Calculations on HfI4 adsorbed on hydroxylated m-HfO2(-111), 2.3 terminal + 2.3 bridging OH nm⁻² (adsorbed as the whole molecule, 0.76 per square nanometre) with r2SCAN+rVV10 (remark: at best metastable, as a reacted form is lower in r2SCAN+rVV10; a bond of the surface opens) yield a shortest bond from adsorbate I to surface Hf of 3.10 Å, a shortest bond from adsorbate Hf to surface O of 1.89 Å and a largest change in Hf-I bond length on adsorption of 0.234 Å.